Computed values

With r2SCAN+rVV10, we obtain for amorphous Ta50La25Nb25 oxide (remark: a learned potential made the glass) a constant-volume specific heat (harmonic approximation, 500 K) of 0.391 J g⁻¹ K⁻¹ and a constant-volume specific heat (harmonic approximation, 600 K) of 0.404 J g⁻¹ K⁻¹.
With r2SCAN+rVV10, we obtain for amorphous Sn34Al32In20Ga14 oxide (remark: a learned potential made the glass) a constant-volume specific heat (harmonic approximation, 100 K) of 0.171 J g⁻¹ K⁻¹, a constant-volume specific heat (harmonic approximation, 150 K) of 0.264 J g⁻¹ K⁻¹, a constant-volume specific heat (harmonic approximation, 200 K) of 0.341 J g⁻¹ K⁻¹, a constant-volume specific heat (harmonic approximation, 250 K) of 0.400 J g⁻¹ K⁻¹, a constant-volume specific heat (harmonic approximation, 300 K) of 0.445 J g⁻¹ K⁻¹ and a constant-volume specific heat (harmonic approximation, 400 K) of 0.503 J g⁻¹ K⁻¹.
Calculations on a-Ge0.44Se0.31Te0.17As0.08 with r2SCAN+rVV10 (remark: a learned potential made the glass) yield a constant-volume specific heat (harmonic approximation, 100 K) of 0.212 J g⁻¹ K⁻¹, a constant-volume specific heat (harmonic approximation, 150 K) of 0.251 J g⁻¹ K⁻¹, a constant-volume specific heat (harmonic approximation, 200 K) of 0.268 J g⁻¹ K⁻¹, a constant-volume specific heat (harmonic approximation, 250 K) of 0.278 J g⁻¹ K⁻¹, a constant-volume specific heat (harmonic approximation, 300 K) of 0.283 J g⁻¹ K⁻¹ and a constant-volume specific heat (harmonic approximation, 400 K) of 0.289 J g⁻¹ K⁻¹.
With r2SCAN+rVV10, we obtain for a-Hf0.66Al0.23Mg0.11O1.78 (remark: a learned potential made the glass) a constant-volume specific heat (harmonic approximation, 100 K) of 0.126 J g⁻¹ K⁻¹, a constant-volume specific heat (harmonic approximation, 150 K) of 0.195 J g⁻¹ K⁻¹, a constant-volume specific heat (harmonic approximation, 200 K) of 0.251 J g⁻¹ K⁻¹, a constant-volume specific heat (harmonic approximation, 250 K) of 0.295 J g⁻¹ K⁻¹, a constant-volume specific heat (harmonic approximation, 300 K) of 0.327 J g⁻¹ K⁻¹ and a constant-volume specific heat (harmonic approximation, 400 K) of 0.369 J g⁻¹ K⁻¹.